DFT results

## TaAu2Ga (space group Cmmm, no. 65)
DFT-HSE06 results
volume: 17.1 Å³ per atom

## Al4AsSe3 (space group I4/mmm, no. 139)
DFT-HSE06 results
volume: 19.3 Å³ per atom

## Rb2SCl4I2 (space group I4/mmm, no. 139)
DFT-r2SCAN results
remark: doubtful
mean electronic relative permittivity: 6.811
long-wavelength refractive index (mean over directions): 2.610

## InGaTe3 (space group Cmc21, no. 36), +3% uniaxial strain along [100]
HSE06+D3(BJ) results
volume: 30.5 Å³ per atom

## AgIn2 (space group Fm-3m)
DFT-PBEsol results
bulk modulus: 58 GPa

## K2Ca2SbBi (space group P4mm, no. 99)
HISS+SOC results
calculated smallest direct gap: 1.602 eV
shear modulus (Hill average): 9.72 GPa
Young's modulus (Hill average): 24.84 GPa
elastic constant C11: 38.91 GPa
elastic constant C12: 2.93 GPa
elastic constant C13: 13.23 GPa

## HgZn3SeTe3 (space group P3m1, no. 156)
DFT-r2SCAN results
formation energy: -0.49 eV per atom

## LuAgSSe (space group R-3m, no. 166)
DFT-r2SCAN results
volume: 22.5 Å³ per atom

## β-barium fluorozirconate, -1.5% biaxial strain in the (001) plane
mBEEF results
calculated band gap: 7.20 eV

## lutetium monotelluride (space group P4/nmm, no. 129)
DFT-HSE06 results
calculated band gap: 0.00 eV

## CsSnH (space group Ama2, no. 40)
DFT-HSE06 results
volume: 34.6 Å³ per atom

## GaSbNP (space group P3m1, no. 156), on the lattice of GaAlNP
DFT-r2SCAN results
density of states within about 0.2 eV of the Fermi level: 0.185 states/eV per atom

## TiNi2 (space group Cmcm), +2% uniaxial strain along [010], other dimensions held
MEAM (force field) results
remark: doubtful: it relaxed to a cell whose proportions differ from the given one's by over 8%
energy relative to the unstrained cell: 3.327 meV/atom
uniaxial stress, positive in tension: 4.002 GPa

## TiPdCuGa (space group F-43m, no. 216)
DFT-HSE06 results
remark: without LO-TO splitting
highest zone-center phonon: 236 cm⁻¹

## NiAl2 (space group Fm-3m, no. 225)
DFT-PBEsol results
density of states within about 0.2 eV of the Fermi level: 0.435 states/eV per atom
mean Fermi velocity: 8.886 10⁵ m/s

## mercury oxide (space group R3m, no. 160), on the lattice of CdO
PET-OMAD-S (machine-learned potential) results
remark: without LO-TO splitting
highest zone-center phonon: 397 cm⁻¹

## TiCuAl3 (space group I4mm)
optB88-vdW results
remark: doubtful: the average over energy may be far from the value at the Fermi level itself, and can even change the other way
density of states within about 0.2 eV of the Fermi level: 0.464 states/eV per atom

## HfTiMoAu (space group P4mm, no. 99)
r²SCAN+rVV10 results
formation energy: -0.37 eV per atom

## BaCrO3 (space group Pm-3m, no. 221), on the lattice of BaMoO3
DFT-r2SCAN results
density of states within about 0.2 eV of the Fermi level: 0.776 states/eV per atom
spin polarisation near the Fermi level: 100 %
largest spin moment on one atom: 2.029 μB

## ZnZrF6 (space group R-3)
DFT-PBEsol results
volume: 16.0 Å³ per atom

## Al4N2PSb (space group Cm, no. 8)
DFT-r2SCAN results
density of states within about 0.2 eV of the Fermi level: 0.257 states/eV per atom

## Sc4SbAs3 (space group Pm-3m)
DFT-PBEsol results
volume: 21.1 Å³ per atom

## Mg4ZrSnO8 (space group P2/m, no. 10)
r²SCAN+D3(BJ) results
electron effective mass: 0.49 electron masses

## phosphorus mononitride (space group P1, no. 1)
HLE16 results
calculated band gap: 2.28 eV